Simulation summary

Compound & Symmetry & System & Functional & Density of states within about 0.2 eV of the Fermi energy [states/eV per atom] \\
\hline
hcp Rh (10-11) surface & P63/mmc & thickness t = 8.2 Å & optB88-vdW & 1.773 \\
RuNiSi4 (ruthenium nickel silicide) & P4/mmm & (101)-oriented surface, thickness t = 9.6 Å & DFT-PBE & 0.497 \\
6R-CaSi2 (11-20) surface & - & thickness t = 5.8 Å & RPBE & 0.425 \\
Ge1 Si1 Ti2 (010) surface & C2/m & thickness t = 7.3 Å & DFT (LDA) & 0.821 \\